Within HSE, the Ti_{Zr}–v_{O} center in monoclinic ZrO₂ (P2₁/c) (charge +1, spin 1/2, on the O site with 3 Zr at a mean 2.09 Å, about C1 symmetry, nucleus: O with 1 Ti at 1.95 Å and 2 Zr at 2.11 to 2.17 Å, 1.95 Å from the atom with the most spin) is found to have a smallest-magnitude principal value of the ¹⁷O hyperfine tensor of 1.45 MHz, a principal component of A(¹⁷O) with the second-largest magnitude of 5.47 MHz, a ¹⁷O A-tensor eigenvalue of largest magnitude of 7.71 MHz and a core-polarisation term of the isotropic ¹⁷O HFCC of -1.84 MHz.